First-principles data

compound & symmetry & case & method & remark & isotropic surface stress f (tensile positive) [N/m] \\
\hline
(010) P2Sr surface & P2_1/c, No. 14 & outermost layer half a plane of Sr, subsurface P & DFT-r2SCAN & - & 0.8 \\
(11-1) As2DyK3S8 surface & C2/c, No. 15 & outermost layer half a plane of K, subsurface K and S & r²SCAN+rVV10 & 4f levels left out & 0.1 \\
Bi & C2/m & (100) surface, ending in Bi over Bi & r²SCAN+rVV10 & - & 0.2 \\
SrRu2O8 & R-3 & (10-11) surface, ending in O over RuO & DFT-r2SCAN & - & 0.0 \\